Computed values

Formula  Case  Functional  Remark  Result
ZrCl4 on bare alpha-MoO3(010)  adsorbed as the whole molecule, 0.77 per square nanometre  ωB97M-V//r2SCAN+rVV10  not checked against measurements  ΔE_ads (negative means binding) -0.62 eV
HfCl4 on clean Ag(111)  adsorbed as the whole molecule, 0.87 per square nanometre  rev-vdW-DF2  the same calculation in r2SCAN+rVV10 missed its lab check  ΔE_ads (negative means binding) -0.36 eV
MoCp(CO)2(NO) adsorbed on Mo(111)  -  optB88-vdW//rev-vdW-DF2  the same calculation in rev-vdW-DF2 missed its lab check  binding energy to the surface (negative if bound) -5.32 eV; formation energy referenced to solid Mo and gas-phase CH4, H2O, NH3 and H2 6.10 eV
SiH2Cl2 adsorbed on TiN(111), with a full layer of O in the places of the next N  coverage 1.08 per nm², intact  vdW-DF2  not checked against measurements; an idealized termination  ΔE_ads (negative means binding) -0.35 eV